DFT results

| compound | symmetry | case | method | unit cell dimension a [Å] | b [Å] | lattice parameter c [Å] | average distance from the dopant site to its 4 nearest neighbors [Å] | relative change in volume per atom [%] |
|---|---|---|---|---|---|---|---|---|
| In2YAlN4 | Pm | Cd substituting for Y, 1 in 4 | PBEsol | 5.444 | 3.434 | 6.162 | 2.274 | -0.831 |
| Ga3Al4P2As5 | Cm | Sn on the Al site (Sn_Al) (site 1 of 4), dopant: Sn, 25% | PBEsol | 17.55 | 3.992 | 9.923 | 2.660 | 4.146 |